Computed values

We ran HSE06 (our DFT code) on O-covered Hf(0001) under a strain of +2% (remark: may be unconverged) and found that its change in work function at 1/4 ML is -0.30 eV.
When O-covered Ni(111) under a strain of +8% is calculated with r2SCAN (our DFT code) (remark: may be unconverged), the change in work function at 1/4 ML is 0.62 eV.
When the -3%-strained Co(1 ML)/Ir(111) surface with adsorbed oxygen is calculated with r2SCAN (VASP, four layers) (remark: may be unconverged), the change in work function at 1/4 ML is 0.54 eV.
When O/Re(1 ML)/Ru/Pd(111) (ε = -4.9%) is calculated with r2SCAN (our DFT code) (remark: may be unconverged), the change in work function at 1/4 ML is 0.10 eV.
When oxygen on a monolayer of Pd on Pd on Nb(110) at +2% strain is calculated with BEEF-vdW (Quantum ESPRESSO, free layers: 2, layers: 4) (remark: may be unconverged), the change in work function at 1/4 ML is 0.43 eV.
We ran r2SCAN (our DFT code) on O-covered Rh(111) under a strain of +3% (remark: may be unconverged) and found that its change in work function at 1/4 ML is 0.36 eV.
We ran BEEF-vdW (Quantum ESPRESSO) on O/Rh(1 ML)/Ir/Ag(111) (ε = +2%) (remark: may be unconverged) and found that its change in work function at 1/4 ML is 0.00 eV.